Computed values

B3LYP-D4/C-PCM gives the second intermediate in the aqueous cleavage of the Ge-Si bond of Ge(GeH3)2(OH)-SiH3 (a cluster model of SiGe) by OH⁻ (3 further explicit waters, etchant at 1 mol/L, associative path; at this point: with the bond broken and a new group on the center) a Ge–Si distance to the leaving group of 4.232 Å.
B3LYP-D4/C-PCM gives the third transition state in the aqueous oxidation of the Ge-Si bond of Ge(SiH3)(OH)2-SiH3 (a cluster model of SiGe) by H2O2 (3 further explicit waters, etchant at 1 mol/L, multistep oxidation; at this point: Ge-O forms, O-O breaks and 2 H transfers) a Ge–Si distance to the leaving group of 5.034 Å, a magnitude of the imaginary wavenumber of 318 cm⁻¹, a length of the forming Ge–O bond of 2.649 Å and a ∠(incoming group···central atom–leaving group) of 15 deg.